Computed values

Crystal  Symmetry  System  Method  Quadrupole coupling eQVzz/h of ²⁷Al [MHz]  Net spin on the atom (in its Voronoi cell) [electrons]
θ-Al2O3  C2/m  vacancy of Al, charge -1, spin 1, on the Al site with 4 O at a mean 1.77 Å, about C2h symmetry, nucleus: Al with 4 O at 1.74 to 1.81 Å, 3.36 Å from the atom with the most spin, mean of 4 alike  PBEsol on HSE06 geometries  7.42  0.000